Computed values

We ran r2SCAN+U on Mg2 O4 V1 in I4$_{1}$/amd (remark: the magnetic order is undecided) and found that its net magnetization is 0.14 Bohr magnetons per atom. When monoclinic AlNbO4 in C2/m is calculated with r2SCAN meta-GGA, the net magnetization is 0.00 Bohr magnetons per atom. We ran r2SCAN meta-GGA on Cu4 La1 Pt1 in F-43m and found that its net magnetization is 0.00 Bohr magnetons per atom. When B2 In1 Mo1 Nb1 in Cmcm is calculated with r2SCAN+rVV10, the net magnetization is 0.00 Bohr magnetons per atom.